Q: What does PBE give for the full-Heusler MnCo₂Si (110) surface (5.9 Å film)?
A: The density of states within about 0.2 eV of the Fermi level is 0.832 states/eV per atom, the spin polarisation near the Fermi level is 9.78 % and the largest spin moment on one atom is 3.515 μB.

Q: What does PBE give for the half-Heusler MgNiBi (110) surface (4.4 Å film)?
A: The density of states within about 0.2 eV of the Fermi level is 0.802 states/eV per atom.

Q: What does r2SCAN give for the LuRu₂Si₂ (100) surface in I4/mmm (8.3 Å film)?
A: The density of states within about 0.2 eV of the Fermi level is 0.598 states/eV per atom.

Q: What does r2SCAN give for an atomically thin sheet of PtTe in R3̄m (2 layers)?
A: The density of states within about 0.2 eV of the Fermi level is 0.443 states/eV per atom.

Task: estimate the PBE result for Pt₂AgZn in P4/mmm.
Answer: density of states within about 0.2 eV of the Fermi level 0.341 states/eV per atom and mean Fermi velocity 9.123 10⁵ m/s

Task: estimate the PBEsol result for the ZrTiNbN₃ (010) surface in Imm2 (8.9 Å film) (remark: doubtful).
Answer: density of states within about 0.2 eV of the Fermi level 0.500 states/eV per atom

Task: estimate the PBEsol result for AgPd₂AuSn₂ in P3̄m1.
Answer: density of states within about 0.2 eV of the Fermi level 0.272 states/eV per atom

Q: What does PBE give for the (110) surface of L10 NiFe in P4/mmm (10.5 Å film)?
A: The density of states within about 0.2 eV of the Fermi level is 0.847 states/eV per atom, the spin polarisation near the Fermi level is -60.45 % and the largest spin moment on one atom is 2.934 μB.

Q: What does PBE+D2 give for B2 CoAl in Pm-3m?
A: The density of states within about 0.2 eV of the Fermi level is 0.443 states/eV per atom and the mean Fermi velocity is 3.041 10⁵ m/s.

Task: estimate the r2SCAN result for the (11-20) surface of ZrWN2 in P-6m2 (5.5 Å film).
Answer: density of states within about 0.2 eV of the Fermi level 0.192 states/eV per atom

Task: estimate the PBE result for the D022 NbAl₃ (100) surface in I4/mmm (5.8 Å film).
Answer: density of states within about 0.2 eV of the Fermi level 0.669 states/eV per atom

Task: estimate the LDA result for PdNiSi₂ in Pmc2₁.
Answer: density of states within about 0.2 eV of the Fermi level 0.277 states/eV per atom